Calculated properties

1. 8-cation-layer (10-10) free-standing slab of La2O3 in the hexagonal P-3m1 phase, indices based on a 3.9 × 3.9 × 6.1 Å unit cell, bare surfaces: r2SCAN+rVV10 (remark: not checked against measurements) cation layer 7–8 spacing (numbering from the higher-E_vac side) 3.347 Å